rhombohedral ordered Sn0.5Ge0.5Ga2Se4 (space group R3m) (in the unit cell of SnGeIn4Se8) was studied in HSE06 hybrid DFT, where its calculated electronic band gap equals 0.00 eV. Experiment gives unstrained AgGaS2 (chalcopyrite, I-42d) a band gap of 2.7 eV (298 K). Within HSE06 hybrid DFT, rhombohedral silver thiogallate (space group R3m) (in the unit cell of AgAlS2) is found to have a calculated min. direct gap of 1.838 eV, a directionally averaged hole effective mass (harmonic mean) of 0.556 m0 and a median optical transition energy of 6.274 eV. Within r2SCAN meta-GGA, SrIn2O4 (space group Ama2) (+1.5% biaxial strain in the (001) plane) is found to have a directionally averaged hole effective mass (harmonic mean) of 1.280 m0, an E_strain of 2.379 meV/atom and a mean in-plane stress σ_∥ (positive = tensile) of 1.535 GPa. Within EAM (force field), ZrPtNi3Pd (space group Cc) is found to have a polycrystalline transverse sound velocity of 2.218 km/s and a Debye temperature from elastic constants of 310.2 K. trigonal AuPdV2S4 (space group P312) was studied in MGGAC, where its near-Fermi-level density of states (DOS, window half-width ≈ 0.4 eV) equals 0.461 states/eV per atom. tetragonal Fe4N3 (space group I4/mmm) (ISPIN = 1) was studied in DFT (PBEsol), where its near-Fermi-level density of states (DOS, window half-width ≈ 0.4 eV) equals 1.506 states/eV per atom. tetragonal ordered NiS0.5Se0.5 (space group I-4m2) was studied in N12-SX (remark: doubtful), where its calculated electronic band gap equals 1.19 eV. Within EAM (force field), B2 AlPd (+1% axial strain in the [111] direction) is found to have an E_strain of 0.538 meV/atom and a uniaxial normal stress (compression negative) of 1.077 GPa. Within PET-MAD-S 1.6 (machine-learned potential), hexagonal germanium carbide (space group P-6m2) is found to have a formation energy from the elements of 1.66 eV atom⁻¹. tetragonal In2CuAg2 (space group I4/mmm) was studied in DFT (PBEsol), where its volume per atom equals 18.5 Å³ per atom. orthorhombic Al3N2P (space group Cmc2_1) was studied in vdW-DF-C09, where its calculated electronic band gap equals 2.53 eV. tetragonal PdNb2 (space group P4/nmm) was studied in r2SCAN meta-GGA, where its formation energy from the elements equals -0.24 eV atom⁻¹. Within r2SCAN meta-GGA, trigonal CoMoW (space group P3m1) is found to have a volume per atom of 14.5 Å³ per atom. hexagonal tantalum monocarbide (space group P6_3/mmc) (from an initial WZ structure) was studied in r2SCAN meta-GGA, where its near-Fermi-level density of states (DOS, window half-width ≈ 0.2 eV) equals 0.402 states/eV per atom, its mean Fermi velocity ⟨v_F⟩ equals 6.574 10⁵ m/s and its ΔE relative to the B1 phase equals 137.3 meV/atom. rhombohedral CS14 (space group R-3m) (under 1.5 GPa) was studied in r2SCAN+D3(BJ) (remark: doubtful), where its electron effective mass m* equals 0.53 m0. orthorhombic Al8NiTa2Ti (space group Fmmm) (Fmmm atomic arrangement with 80% mixed pairs) was studied in r2SCAN meta-GGA, where its formation energy from the elements equals -0.28 eV atom⁻¹. Within DFT (PBEsol), cubic LiNiMg2 (space group Fm-3m) is found to have a formation energy from the elements of -0.09 eV atom⁻¹. tetragonal CoIr3 (space group I4/mmm) was studied in DFT (PBEsol), where its near-Fermi-level density of states (DOS, window half-width ≈ 0.2 eV) equals 1.212 states/eV per atom, its mean Fermi velocity ⟨v_F⟩ equals 4.246 10⁵ m/s, its spin polarization P close to the Fermi level equals 2.21 %, its largest local magnetic moment (spin contribution) equals 0.993 Bohr magnetons and its orbital moment of the most magnetic element equals 0.006 Bohr magnetons. Within HSE06 hybrid DFT, trigonal Cu2Mg2Ba3As4 (space group P-3m1) (+1% axial strain in the [11-20] direction) is found to have a unit-cell parameter a of 4.427 Å, a lattice parameter c of 16.84 Å, a ρ_calc of 5.128 g/cm³, a ⟨d_NN⟩ of 2.814 Å, a shortest Mg–X distance (X in the first shell) of 2.681 Å and a first-shell Mg bond distance (max.) of 2.709 Å. rhombohedral CuRbF6 (space group R-3) (in the unit cell of CsCuF6) was studied in DFT (PBEsol) (remark: doubtful: two programs disagree under PBEsol), where its calculated min. direct gap equals 0.850 eV. Within HSE06 hybrid DFT, orthorhombic CrGa2TeO8 (space group Cmmm) (-1.2% equibiaxial strain in (001)) is found to have a largest local magnetic moment (spin contribution) of 2.111 Bohr magnetons. rhombohedral WHfAg2O6 (space group R3) was studied in DFT (PBEsol), where its electron effective mass m* equals 1.03 m0. Within r2SCAN meta-GGA, monoclinic ordered AuScTe0.25Se1.75 (space group Pm) (in the unit cell of Au4In4TeSe7) (remark: doubtful: a control may not isolate what it is meant to, or may not be quite as described) is found to have a directionally averaged hole effective mass (harmonic mean) of 0.780 m0. tetragonal Mo5Mn4Ti (space group P4/mmm) was studied in DFT (PBEsol), where its net magnetic moment μ equals 0.13 μB/atom.